First-principles data

With DFT-PBEsol, we obtain for BaBrI in F-43m a lowest optical phonon at the zone centre (negative if imaginary) of 79.08 cm⁻¹.
Calculations on NaMgNdHg in F-43m with SevenNet-l3i5 (machine-learned potential) (remark: not the ground state) yield a lowest optical phonon at the zone centre (negative if imaginary) of 56.08 cm⁻¹.
Calculations on ScPb2VO6 in Amm2 with PET-MAD-S 1.6 (machine-learned potential) yield a lowest optical phonon at the zone centre (negative if imaginary) of 49.39 cm⁻¹.
With r²SCAN+rVV10, we obtain for InTe in P63/mmc (-0.75% uniaxial strain along [11-20]) a lowest optical phonon at the zone centre (negative if imaginary) of 15.66 cm⁻¹.
Calculations on Al6P5As in Cm with GFN1-xTB (tight binding) yield a lowest optical phonon at the zone centre (negative if imaginary) of 26.02 cm⁻¹.
Calculations on HfZr4C2P3 in R-3m with SevenNet-0 (machine-learned potential) yield a lowest optical phonon at the zone centre (negative if imaginary) of 73.91 cm⁻¹.
Calculations on K2PtC2 in P-3m1 (+1.5% biaxial strain in the (11-20) plane) with DFT-PBEsol yield a lowest optical phonon at the zone centre (negative if imaginary) of 55.16 cm⁻¹.
Calculations on rutile (TiO2) (applied [110]–[001] shear of +1.8%) with rigid-ion Morse (force field) yield a lowest optical phonon at the zone centre (negative if imaginary) of 224.9 cm⁻¹.
With DFT-PBEsol, we obtain for Rh3Si2 in P-3m1 (-1% biaxial strain in the (0001) plane) a lowest optical phonon at the zone centre (negative if imaginary) of 180.3 cm⁻¹.
With GFN1-xTB (tight binding), we obtain for Ge3SiC2 in P3m1 a lowest optical phonon at the zone centre (negative if imaginary) of 54.29 cm⁻¹.
With DFT-PBEsol, we obtain for In2CrO6 in P-31m (uniaxial strain ∥ [0001]: +3%) a lowest optical phonon at the zone centre (negative if imaginary) of -138.4 cm⁻¹.
Calculations on TiNbRu2 in Fm-3m with DFT (LDA) yield a lowest optical phonon at the zone centre (negative if imaginary) of 181.6 cm⁻¹.
Calculations on SiGe in R-3m (+1% uniaxial strain along [11-20]) with Tersoff (force field) yield a lowest optical phonon at the zone centre (negative if imaginary) of 124.1 cm⁻¹.
Calculations on HfTiO4 in I-4m2 with SevenNet-0 (machine-learned potential) yield a lowest optical phonon at the zone centre (negative if imaginary) of -141.9 cm⁻¹.
Calculations on NaBiF2Br2 in P4mm (biaxially strained by +2% in the (001) plane, cell otherwise fixed) with DFT-PBE yield a lowest optical phonon at the zone centre (negative if imaginary) of -67.22 cm⁻¹.
With SevenNet-l3i5 (machine-learned potential), we obtain for Ag3Co3Sn2 in R3m a lowest optical phonon at the zone centre (negative if imaginary) of 45.22 cm⁻¹.
With PET-OMAD-S (machine-learned potential), we obtain for SnPb2CGe2 in I-4m2 a lowest optical phonon at the zone centre (negative if imaginary) of 33.27 cm⁻¹.
Calculations on NaCuS in P4/nmm (biaxially strained by +3% in the (001) plane, cell otherwise fixed) with DFT-PBEsol yield a lowest optical phonon at the zone centre (negative if imaginary) of 66.34 cm⁻¹.
Calculations on Ba2AgSb in Fm-3m (biaxially strained by +1% in the (110) plane, cell otherwise fixed) with DFT-PBE yield a lowest optical phonon at the zone centre (negative if imaginary) of 51.61 cm⁻¹.
Calculations on InAlN2 in P3m1 (at 6 GPa) with DFT-PBE yield a lowest optical phonon at the zone centre (negative if imaginary) of 140.1 cm⁻¹.
Calculations on NiZnInAs in P3m1 with DFT-PBE yield a lowest optical phonon at the zone centre (negative if imaginary) of 101.8 cm⁻¹.
Calculations on NiPd3 in Pm-3m with DFT-PBEsol yield a lowest optical phonon at the zone centre (negative if imaginary) of 155.7 cm⁻¹.
Calculations on Sc3GaN4 in P4/mmm (cell parameters taken from Sc3InN4) with DFT-PBEsol yield a lowest optical phonon at the zone centre (negative if imaginary) of -113.0 cm⁻¹.
With MACE-MPA-0 (machine-learned potential), we obtain for Sn2CdZnO4 in Pm a lowest optical phonon at the zone centre (negative if imaginary) of 49.09 cm⁻¹.
Calculations on HfGeO4 in P-4m2 with MACE-MPA-0 (machine-learned potential) yield a lowest optical phonon at the zone centre (negative if imaginary) of 37.35 cm⁻¹.
Calculations on Mg2AuIn in Pmm2 with PET-OMat-S (machine-learned potential) yield a lowest optical phonon at the zone centre (negative if imaginary) of 42.80 cm⁻¹.
Calculations on HfMoTi2O8 in Cmmm with SevenNet-l3i5 (machine-learned potential) yield a lowest optical phonon at the zone centre (negative if imaginary) of -184.0 cm⁻¹.
With PET-OMAD-S (machine-learned potential), we obtain for WPtSi in Pnma a lowest optical phonon at the zone centre (negative if imaginary) of 75.62 cm⁻¹.
Calculations on MgSe in P6_3mc with DFT-PBE yield a lowest optical phonon at the zone centre (negative if imaginary) of 19.68 cm⁻¹, a mean electronic relative permittivity of 4.673, a long-wavelength refractive index (mean over directions) of 2.162 and a birefringence (extraordinary less ordinary index) of 0.005. When MgSe (halite type, Fm-3m) is measured, the refractive index is 2.48 (at 589 nm). When MgSe (rock-salt, Fm-3m) is measured, the electronic permittivity is 5.95.
With r²SCAN+rVV10, we obtain for Pb2ZrTiO6 in P4mm ((001)-plane biaxial strain: +2.4%) a lowest optical phonon at the zone centre (negative if imaginary) of -160.6 cm⁻¹.
Calculations on InOBr in Pmmn (under uniaxial strain of +4.5% in the [010] direction, other dimensions fixed) with vdW-DF-cx yield a lowest optical phonon at the zone centre (negative if imaginary) of 45.74 cm⁻¹.
With PET-OMat-S (machine-learned potential), we obtain for In3Al2P5 in R3m a lowest optical phonon at the zone centre (negative if imaginary) of 42.11 cm⁻¹.